ordered Ga0.5Al0.5N [P3m1], +0.5% (0001) biaxial strain by DFT-r2SCAN → electron effective mass m* 0.24 m0
BaSnP2O8 [C2/m], +1.6% axial strain in the [001] direction by HSE06@PBE → calculated Eg 5.8 eV; vs lab value: unstrained BaSnP2O8 (C2/m): optical gap = 3.65 eV (UV absorption edge, UV-Vis absorption)